DFT results

| compound | system | functional | remark | result |
|---|---|---|---|---|
| otherwise H-terminated Si(001)-(2×1) | reaction B2H6(g) → BH3* + BH3(g) (dissociative adsorption; one BH3 stays on the Si atom) at the two atoms of one dimer (bare Si and bare Sb), 2.36 nm² cell | rev-vdW-DF2//r2SCAN+rVV10 | not checked against measurements; other bonds change too; the surface rearranged as it relaxed | reaction energy (from the separated reactants to the separated products) 1.07 eV |
| hydroxylated monoclinic ZrO2(-111), with 4.5 bridging OH per nm² | reaction O-H* + Hf(MeCp)2Me(OMe) → O-Hf(MeCp)2(OMe)* + CH4 (Hf(MeCp)2Me(OMe) = methoxo(methyl)bis(methylcyclopentadienyl)hafnium), 1.33 nm² cell | r2SCAN+rVV10 | not checked against measurements; other bonds change too | reaction energy (from the separated reactants to the adsorbed products) -3.29 eV; reaction energy (from the separated reactants to the separated products) -3.09 eV; desorption energy of the gaseous product 0.20 eV |
| dissociation of adsorbed CH$_{2}$C(O)CHC(CH$_{2}$)O into adsorbed CH$_{2}$C(O)CHC(CH)O and H on N-precovered Rh(111) (4.0 N atoms per nm²) | 1.01 nm² cell | optB88-vdW//rev-vdW-DF2 | not checked against measurements | reaction energy (each species adsorbed separately) 0.97 eV |
| amorphous Si3N4 with 4.3 NH2 and 4.3 NH per nm² | reaction N-H* + MoO2Cl2 → N-MoO2Cl* + HCl at a full inhibitor layer of HCOOH (bound by HCOOH + NH2* → CHO2* + NH3; 4.3 per nm²), 1.16 nm² cell | optB88-vdW//r2SCAN+rVV10 | not checked against measurements; its edge-sharing tetrahedra may be unusually reactive; one patch of a glass that a learned potential made; the slab has a lower form | reaction energy (from the separated reactants to the adsorbed products) -0.63 eV |
| Si$_{0.5}$Ge$_{0.5}$(100)-(2×1):Cl (1 Cl per dimer atom) | reaction Cl* + B2H6 → H* + B2H5Cl, 1.22 nm² cell | optB88-vdW//r2SCAN+rVV10 | not checked against measurements; one random arrangement of the alloy | reaction energy (from the separated reactants to the adsorbed products) 0.15 eV; reaction energy (from the separated reactants to the separated products) 0.30 eV; desorption energy of the gaseous product 0.15 eV |
| Cu$_{2}$O(100) slab with 5.6 bridge-bonded OH per nm² (native Cu oxide model) | reaction O-H* + HfCp2Me2 → O-Hf(C5H5)2Me* + CH4 (HfCp2Me2 = bis(cyclopentadienyl)dimethylhafnium), 1.43 nm² cell | HSE06-D3(BJ)//r2SCAN+rVV10 | not checked against measurements | reaction energy (from the separated reactants to the adsorbed products) -2.80 eV; reaction energy (from the separated reactants to the separated products) -2.56 eV; desorption energy of the gaseous product 0.24 eV |
| the reaction CH2CHCH2* → CH2CHCH* + H* on Si-terminated NiSi2(111) | - | RPBE//rev-vdW-DF2 | not checked against measurements | reaction energy (each species adsorbed separately) 0.17 eV |
| AlFI(ads) → AlF(ads) + I(ads) on CoAl(110) with mixed Al/Co termination | - | optB88-vdW//rev-vdW-DF2 | this method puts whole depositions too far uphill; a bond is so stretched that an adsorbate may be little more than its pieces | reaction energy (each species adsorbed separately) -0.16 eV |
| clean W(110) | reaction EtI → C2H5* + I* (EtI = iodoethane), 1.13 nm² cell | optB88-vdW//r2SCAN+rVV10 | not checked against measurements | reaction energy (from the separated reactants to the adsorbed products) -3.10 eV |
| bare Ru(0001) | reaction Et2S → C2H5S* + C2H5* (Et2S = diethyl sulfide), 1.01 nm² cell | r2SCAN+rVV10 | not checked against measurements | reaction energy (from the separated reactants to the adsorbed products) -3.11 eV |
| pristine (111) facet of bixbyite-phase Y$_{2}$O$_{3}$ | etch step HCl(g) → Cl (on 3 Y) + H (on 1 O) (HCl splitting its H-Cl bond, starting over Y and O), 1.94 nm² cell | HSE06-D3(BJ)//r2SCAN+rVV10 | not checked against measurements | reaction energy (from the separated reactants to the product) -3.54 eV |
| bare Mo(110) | reaction MoO2Cl2 → MoO2Cl* + Cl* at a full inhibitor layer of diethyl sulfide (bound by Et2S → C2H5S* + C2H5*; 2.6 per nm²), less one molecule per cell,, 1.54 nm² cell | r2SCAN+rVV10 | not checked against measurements; the reference layer relaxed to a lower form | reaction energy (from the separated reactants to the adsorbed products) -5.02 eV |